Simulation summary

Formula, Symmetry, Case, Method, Mean density of states in a window of roughly ±0.4 eV centred on EF [states/eV per atom]
A15 Mo₃Al, Pm3̄n, "Fe dopant on a Mo site, 8.33% Fe-doped", r2SCAN meta-GGA, 0.536
rock-salt InP, Fm-3m, "Cl substituting for P, 1 in 16", r2SCAN meta-GGA, 0.368
ZrTi₃Co₂Ge₂, Pm, -, DFT (PBEsol), 0.834
Au₂In₂BiSb, P4̄m2, -, LDA (VWN), 0.405
Pt₃Ag₅, P4/mmm, "Mg dopant on an Ag site (site 2 of 3), 1/20 substitution", r2SCAN meta-GGA, 0.680
ordered CoGa₀.₂₅Al₀.₇₅, Pmmm, "neutral Al monovacancy (site 1 of 2), supercell of 32 atoms", AM05, 0.456
Zr₄Nb₂C₃N₃, C2/m, -, BEEF-vdW, 0.268
MgRhPdGa, F4̄3m, "neutral Rh monovacancy, supercell of 32 atoms", DFT (PBEsol), 0.379
Ta₆AlGe, Pm3̄, -, OFR2, 1.056
Hf₂NbSnS₈, P2/m, -, rev-vdW-DF2, 0.273
ZrRu₂Sn, Fm3̄m, "Al dopant on a Sn site, 1/8 substitution", r2SCAN meta-GGA, 0.268
W₂N (ditungsten nitride), P6₃/mmc, -, HISS, 0.381
Nb6PtAl, Pm-3, "Ga substituting for Al, 1 in 4", r2SCAN meta-GGA, 1.132
delta-Pd2Al3, P-3m1, -, DFT (PBEsol), 0.236
Pt₂GaSi, P2₁/m, "neutral Ga-on-Si antisite defect, supercell of 32 atoms", HSE12s, 0.182
Zr₄PtAg, P4/mmm, "Al dopant on a Pt site, 1/4 substitution", DFT (PBEsol), 0.733